DFT results

alpha-cristobalite SiO2 (101) surface carrying 4.9 × 10¹⁴ single silanols/cm², band of the rock of CH3 bonded to Si (the highest in wavenumber of 3 such; 3 modes per cell) at the reacting site before the step O-SiMe3* + InMe3 → O-InMe2* + SiMe4 (earlier: SiMe3(NMe2) binds at O-H and loses NMe2 as HNMe2), 1.6 nm² surface cell by r²SCAN+rVV10 (remark: not checked against measurements) => infrared intensity (per cell, field normal to the surface) 33 km/mol
hydroxylated m-HfO2(-111) with 2.3 terminal and 2.3 bridging OH groups per nm², band of the umbrella of CH3 bonded to C (one mode per cell) at the reacting site after the step O-H* + Si(nPr)Cl3 → O-Si(nPr)Cl2* + HCl, 1.3 nm² surface cell by GGA-PBEsol (remark: not checked against measurements; the product may have lower forms) => infrared intensity (per cell, field normal to the surface) 2.0 km/mol
clean Rh(111), band of the antisymmetric C-H stretch of CH2 bonded to C and Rh (one mode per cell) at the reacting site after the step ZnEt2 → ZnEt* + Et*, 1.0 nm² surface cell by GGA-PBEsol (remark: not checked against measurements; the product may have lower forms) => infrared intensity (per cell, field normal to the surface) 0.0 km/mol
clean W(110), band of the W-F stretch of F bonded to Mo and W (mixed with the antisymmetric Mo-F stretch of F bonded to Mo and W; 3 modes per cell) at the reacting site after the step MoF6 → MoF5* + F*, 1.1 nm² surface cell by r²SCAN+rVV10 (remark: not checked against measurements; the product may have lower forms) => infrared intensity (per cell, field normal to the surface) 1.0 km/mol
(0001) face of beta-Si3N4 carrying 6.0 NH2 sites and 6.0 NH sites per nm², band of the bend of NH bonded to two Si (2 modes per cell) at the reacting site before the step N-H* + SiHCl3 → N-SiHCl2* + HCl, 1.5 nm² surface cell by GGA-PBEsol (remark: not checked against measurements; rough, from few k-points) => infrared intensity (per cell, summed over both in-plane directions) 400 km/mol
hydroxylated hexagonal La2O3(0001) with 10.0 × 10¹⁴ OH per cm², band of the symmetric Hf-O stretch of O bonded to Hf and three La (mixed with the La-O stretch of O bonded to Hf and three La; one mode per cell) at the reacting site after the step O-H* + O-HfCl3* → (O)2HfCl2* + HCl (earlier: HfCl4 binds at O-H and loses Cl as HCl), 1.2 nm² surface cell by GGA-PBEsol (remark: not checked against measurements; one of several forms of this termination; the product may have lower forms) => infrared intensity (per cell, field normal to the surface) 55 km/mol
clean Mo(110), band of the C-H stretch of CH3 bonded to C (the higher in wavenumber of 2 such; one mode per cell) at the reacting site after the step ZnEt2 → ZnEt* + Et*, 1.1 nm² surface cell by GGA-PBEsol (remark: not checked against measurements; the product may have lower forms) => infrared intensity (per cell, field normal to the surface) 6.9 km/mol
amorphous InGaZnO4 slab bearing 6.9 OH per square nanometer of surface, band of the O-H stretch of hydrogen-bonded OH bonded to Ga and In (one mode per cell) at the reacting site before the step O-H* + O-AlMe2* → (O)2AlMe* + CH4 (earlier: AlMe3 monomer binds at O-H and loses Me as CH4), 1.2 nm² surface cell by GGA-PBEsol (remark: not checked against measurements; one small patch, and a learned potential made the glass; rough, from few k-points) => infrared intensity (per cell, summed over both in-plane directions) 2200 km/mol
Si(100)-(2×1) with the dangling bond of each dimer atom saturated by H, band of the symmetric B-Cl stretch of Cl bonded to B (mixed with the Si-B stretch of B bonded to two Cl and Si; the higher in wavenumber of 2 such; one mode per cell) at the reacting site after the step Si-H* + BCl3 → Si-BCl2* + HCl, 1.2 nm² surface cell by GGA-PBEsol (remark: not checked against measurements; the product may have lower forms) => infrared intensity (per cell, field normal to the surface) 54 km/mol
4H-SiC(0001) with 1 ML of OH atop the surface Si atoms, band of the Si-O stretch of OH bonded to Si (the lower in wavenumber of 2 such; 6 modes per cell) at the reacting site before the step O-H* + Hf(NMe2)4 → O-Hf(NMe2)3* + HNMe2, 1.0 nm² surface cell by GGA-PBEsol (remark: not checked against measurements; an idealized termination; rough, from few k-points) => infrared intensity (per cell, summed over both in-plane directions) 120 km/mol
AlN(10-10) passivated with one OH group on every outermost Al and one H atom on every outermost N, band of the O-H stretch of hydrogen-bonded OH bonded to Al (one mode per cell) at the reacting site after the step O-H* + SiMe3(NMe2) → O-SiMe3* + HNMe2, 0.9 nm² surface cell by GGA-PBEsol (remark: not checked against measurements; the product may have lower forms; rough, from few k-points) => infrared intensity (per cell, summed over both in-plane directions) 510 km/mol
GaN(10-10) passivated with one NH2 group on every outermost Ga and one H atom on every outermost N, band of the Ga-N stretch of NH2 bonded to Ga (2 modes per cell) at the reacting site after the step N-H* + HfCl4 → N-HfCl3* + HCl, 1.0 nm² surface cell by r²SCAN+rVV10 (remark: not checked against measurements; the product may have lower forms) => infrared intensity (per cell, field normal to the surface) 16 km/mol
Ru(0001), with a quarter layer of O in hcp hollows (2×2), band of the umbrella of CH3 bonded to C (mixed with the scissor of CH2 bonded to C and two Ru; 2 modes per cell) at the reacting site after the step ZnEt2 → ZnEt* + Et*, 1.0 nm² cell by GGA-PBEsol (remark: not checked against measurements; the product may have lower forms) => infrared intensity (per cell, field normal to the surface) 2.4 km/mol
otherwise H-covered Ge(001)-2×1, band of the antisymmetric deformation of GeH3 bonded to Ge (4 modes per cell) at the reacting site after the step Ge2H6(g) → GeH3* + GeH3* (at the two atoms of one dimer (bare Ge and bare Ge)), 2.6 nm² cell by r²SCAN+rVV10 (remark: not checked against measurements; the product may have lower forms) => infrared intensity (per cell, field normal to the surface) 3.0 km/mol
bare α-Al2O3(0001), band of the symmetric N-C stretch of CH3 bonded to N (mixed with the rock of CH3 bonded to N; the higher in wavenumber of 2 such; one mode per cell) at the reacting site after the step SiMe2(NMe2)2 → SiMe2(NMe2)* + NMe2*, 1.4 nm² cell by GGA-PBEsol (remark: not checked against measurements; other bonds also changed, which the equation doesn't show; the product may have lower forms; rough, from few k-points) => infrared intensity (per cell, summed over both in-plane directions) 18 km/mol